DFT results

crystal	space group	system	functional	result
ordered KPbAs0.5Sb0.25P0.25	Cm, monoclinic	-	HSE12	calculated lowest direct bandgap 0.987 eV
C6Br6	P21/c	+1.5% biaxial strain in the (100) plane	HSE06+D3	calculated lowest direct bandgap 3.684 eV; direction-averaged hole mass mh (harmonic mean) 2.329 m_0; energy relative to the unstrained structure 0.137 meV/atom; average of the two in-plane principal stresses (tension taken as positive) 0.114 GPa
La3Pd2Ge4	C2/m, monoclinic	+0.5% axial strain in the [010] direction	MACE-MPA-0 (machine-learned potential)	energy relative to the unstrained structure 0.151 meV/atom; uniaxial normal stress (compression negative) 0.419 GPa
Cd5MgSTe5	Pmm2, orthorhombic	-	DFT-r2SCAN	calculated Eg 1.3 eV
Au8AgSn2	C2/m, monoclinic	[100] axis strained by -1.5%, remaining dimensions unchanged	vdW-DF-cx	density of states within about 0.4 eV of the Fermi energy 0.286 states/eV per atom
ordered Ba2Sn0.75Ge0.25P2	P1, triclinic	-	DFT-PBEsol	ΔHf -0.9 eV atom⁻¹
LaRuAuGa2	P4/nmm, tetragonal	-	rVV10	ΔHf -0.5 eV atom⁻¹
ordered Cs2Na0.5Li0.5BP2	Cm, monoclinic	-	DFT-PBEsol	strong-absorption onset (α = 10 μm⁻¹) 2.043 eV; power reflection coefficient at 589 nm 32.80 %; refractive index at 589 nm 3.541; imaginary part of the refractive index at 589 nm 0.676; refractive index at 193 nm 1.644; imaginary part of the refractive index at 193 nm 1.310